With B2GP-PLYP-D3(BJ)//ωB97X-D3(BJ), we obtain for ion-pair production in the gas phase (e + PH(CF3) → CF3⁺ + PH⁻ + e) (remark: not checked against measurements) a thermodynamic threshold energy at 0 K of 10.92 eV.